Calculated properties

1. tetragonal CeCo₂P₂ (space group I4/mmm): SevenNet-0 (machine-learned potential) volume per atom 14.4 A^3/atom
2. rhombohedral CdS₂Sn (space group R-3m): r2SCAN meta-GGA volume per atom 22.5 A^3/atom
3. Ge4AsP3 (space group I4mm): MACE-MPA-0 (machine-learned potential) volume per atom 19.4 A^3/atom
4. rhombohedral Al₇As₃P₂Sb₂ (space group R3m): SevenNet-l3i5 (machine-learned potential) volume per atom 24.5 A^3/atom